r2SCAN+rVV10 gives the reaction SiH3* → SiH2* + H* (decomposition of an adsorbed fragment; the group's H moves to a surface Ga atom that is two bonds from its site, and its Si atom bonds to a surface P atom that is three or more bonds from its site) at two bonded surface atoms (Ga-SiH3 and P-H) on (110) face of GaP, otherwise bare (1.25 nm² surface cell) a H-Ga distance at the transition state (a bond that the reaction forms) of 1.76 Å, a Si-P distance at the transition state (a bond that the reaction forms) of 2.75 Å, a Si-H distance at the transition state (a bond that the reaction breaks) of 1.86 Å and a lower bound on the transition state's imaginary frequency of 352 cm-1.